Computed values

Within HSE06, the YAlCO (112̄0) surface (space group #166) (5.2 Å film) is found to have a computed lowest direct band-gap energy E_dir of 1.011 eV.

VZnCd₂Ga₃ (space group #12) was studied in r2SCAN+SOC, where its average volume per atom equals 17.7 Å^3/atom.

Within PBEsol, the Bi₂AsS (112̄0) surface (space group #166) (6.0 Å film) is found to have an E_vac − EF of 4.46 eV.

Mo₂IrPt₅ (space group #38) was studied in MACE-MPA-0 (machine-learned potential), where its formation enthalpy equals -0.24 eV/atom.

the BiAsS₃ (001) surface (space group #62) (6.5 Å film) was studied in r2SCAN, where its conduction band minimum below the vacuum level equals 4.66 eV.

Sc₄AgGa₂Al (space group #166) was studied in mBEEF, where its near-Fermi-level density of states (DOS, window half-width ≈ 0.4 eV) equals 0.658 states/eV per atom.

Hf₃TiS₂Se₆ (space group #5) was studied in PET-OMAD-S+D3(BJ) (machine-learned potential), where its formation enthalpy equals -1.34 eV/atom.

Heusler VFe₂Ga was studied in PBEsol, where its near-Fermi-level density of states (DOS, window half-width ≈ 0.4 eV) equals 0.436 states/eV per atom.

Within r2SCAN, the neutral Cu vacancy (site 1 of 2) in YCuAl₂ (space group #12) (36-atom cell) is found to have a mean outward relaxation of the nearest neighbours around the defect of 0.031 Å and a maximum host-atom displacement of 0.035 Å.

Within BEEF-vdW, the (100) surface of SnGe3 (space group C2) (4.2 Å film, hydrogen-capped) (remark: doubtful: it includes the strain energy of another functional's geometry) is found to have an excess energy per unit surface area vs. the bulk and free H₂ molecules of 0.447 J/m².

Within MACE-MPA-0 (machine-learned potential), the SrMg₂In₆ (100) surface (space group #71) (8.9 Å film) is found to have a specific surface energy of 0.50 J/m².

the Hf₂Zr₇ (101̄0) surface (space group #189) (22.4 Å film) was studied in r2SCAN+SOC, where its near-Fermi-level density of states (DOS, window half-width ≈ 0.2 eV) equals 1.190 states/eV per atom.